{"formula": "HfZrO4", "sg": "Pc", "case": "Ta on Hf's site next to a vacancy of O, polar orthorhombic phase, Hf and Zr in alternate (001) planes, charge -2, spin 1/2, on the O site with 1 Hf and 2 Zr at a mean 2.11 Å, about C1 symmetry, nucleus: O with 2 Zr at 2.03 to 2.16 Å and 1 Hf at 2.09 Å, 3.61 Å from the atom with the most spin", "xc": "HSE06 hybrid DFT", "¹⁷O principal hyperfine coupling constant (smallest in magnitude) [MHz]": -3.63, "¹⁷O HFC principal value Aii (second largest in magnitude) [MHz]": -4.25, "principal component of A(¹⁷O) with the largest absolute value [MHz]": -10.9, "core spin-polarisation contribution to A_iso(¹⁷O) [MHz]": 1.34}
{"formula": "monoclinic ZrO2", "case": "Zr-site Tc, charge -1, spin 1, about C1 symmetry, nucleus: O with 3 Zr at 2.13 to 2.25 Å and 1 Tc at 2.22 Å, 2.22 Å from the atom with the most spin", "xc": "HSE06 hybrid DFT", "¹⁷O principal hyperfine coupling constant (smallest in magnitude) [MHz]": -3.37, "¹⁷O HFC principal value Aii (second largest in magnitude) [MHz]": -4.34, "principal component of A(¹⁷O) with the largest absolute value [MHz]": -9.61, "core spin-polarisation contribution to A_iso(¹⁷O) [MHz]": 0.88}